Calculated properties

When orthorhombic AgCl5Na4 [Immm, No. 71] is calculated with PBE0@PBE, the calculated E_gap is 4.97 eV.